crystal & symmetry & system & method & remark & E$_f$ [eV/atom] \\
\hline
Co5Pd & P-3m1 & - & r²SCAN & - & 0.05 \\
Cu$_3$HgPd & C2/c, No. 15 & - & r2SCAN+rVV10 & - & -0.03 \\
BiAu$_3$Se$_4$ & I$\bar{4}$2m, No. 121 & - & PET-OMat-S (machine-learned potential) & - & -0.02 \\
Sc$_2$Ca$_3$O$_7$ & I4/mmm, No. 139 & - & SCAN+rVV10 & - & -3.04 \\
Ir$_2$Co$_4$TaTi & Pmm2, No. 25 & - & PET-OMat-S (machine-learned potential) & - & -0.39 \\
W2ReS4Se2 & Cm & - & r2SCAN+rVV10 & doubtful: it includes the strain energy of another functional's geometry & -0.66 \\
ordered Mg$_{0.25}$Zn$_{0.75}$Co & P4/mmm, No. 123 & - & optB86b-vdW & - & 0.07 \\
MoTa$_4$SSe$_9$ & R3m, No. 160 & - & rev-vdW-DF2 & doubtful: it includes the strain energy of another functional's geometry & -0.83 \\
ordered Ta$_{0.5}$Nb$_{0.5}$W$_3$ & P4/mmm, No. 123 & - & r²SCAN & - & -0.08 \\
ZrPdSi & P63mc & - & WC & doubtful: it includes the strain energy of another functional's geometry & -0.92 \\
AlB$_2$N$_2$P & P3m1, No. 156 & - & HSE06 & doubtful: it includes the strain energy of another functional's geometry & -0.67 \\
ordered Hg$_{0.6}$Zn$_{0.4}$Se & Cm, No. 8 & - & LDA & doubtful: it includes the strain energy of another functional's geometry & -0.37 \\
GaPd$_2$Zr & Fm$\bar{3}$m, No. 225 & - & SOGGA & - & -0.76 \\
MnHfSb & P4/nmm, No. 129 & - & WC & doubtful: it includes the strain energy of another functional's geometry & -0.26 \\
SnY$_3$Mg$_2$ & P$\bar{3}$m1, No. 164 & - & MS2 & doubtful: it includes the strain energy of another functional's geometry & -0.41 \\
ordered CdSe$_{0.75}$Te$_{0.25}$ & R3m, No. 160 & - & GGA-PBEsol & - & -0.50 \\
BiAlS & C2/m, No. 12 & - & MS1 & doubtful: it includes the strain energy of another functional's geometry & -0.56 \\
RhPt5 & Cmmm & - & LDA & doubtful: it includes the strain energy of another functional's geometry & 0.02 \\
ZnPtSr$_2$ & R3m, No. 160 & - & optB86b-vdW & doubtful: it includes the strain energy of another functional's geometry & -0.59 \\
C16H10ZnN4O2 & P-1 & - & LAK & doubtful: it includes the strain energy of another functional's geometry & -0.20 \\
CdAsP & I2$_1$2$_1$2$_1$, No. 24 & - & HSE06 & doubtful: it includes the strain energy of another functional's geometry & -0.13 \\
PbSn2Cd2Te5 & I4mm & - & GGA-PBEsol & - & -0.28 \\
GaIrTiSr & F$\bar{4}$3m, No. 216 & - & SCAN & - & -0.22 \\
HfNi3Si4 & Pm & - & r²SCAN & - & -0.42 \\
CO$_2$ (carbon dioxide) & P4$_2$/mnm, No. 136 & initialized in the P42/mnm phase & rVV10 & - & -1.44 \\
TaRb$_3$SeTe$_3$ & R3m, No. 160 & - & LDA & - & -0.83 \\
OsBaF$_6$ & R$\bar{3}$m, No. 166 & - & SCAN+rVV10 & doubtful: it includes the strain energy of another functional's geometry & -2.80 \\
ordered Cd$_{0.25}$Mg$_{0.75}$Te & Pmm2, No. 25 & - & GGA-PBEsol & - & -0.71 \\
Ru$_3$AgNi$_2$Pt$_2$ & I4mm, No. 107 & - & GGA-PBEsol & - & 0.22 \\
Co2NiRuAl4 & Pmm2 & - & OFR2 & doubtful: it includes the strain energy of another functional's geometry & -0.65 \\
AlCu$_4$La$_5$ & P4/mmm, No. 123 & - & HSE06 & - & -0.21 \\
Cd$_2$Co & Fddd, No. 70 & - & GGA-PBEsol & - & 0.19 \\